DFT results

Task: estimate the strained cells' stresses (r2SCAN) result for Ag₄CdSi₂Te₇ (space group C2) (temperature: 600, bands: hse06, carriers: holes, doping: 19).
Answer: longitudinal elastic modulus (AMSET input) 63 GPa

Q: What does strained cells' stresses (r2SCAN) give for Ag2BeSiTe4 (space group I-4) (temperature: 600, bands: hse06, carriers: electrons, doping: 19)?
A: The longitudinal elastic modulus (AMSET input) is 77 GPa.

Q: What does strained cells' stresses (r2SCAN) give for orthorhombic silicon diarsenide (temperature: 300, bands: hse06, carriers: holes, doping: 19)?
A: The longitudinal elastic modulus (AMSET input) is 36 GPa.

Task: estimate the strained cells' stresses (r2SCAN+rVV10) result for Bi₂SeS₂ (space group Pnma).
Answer: longitudinal elastic modulus (AMSET input) 52 GPa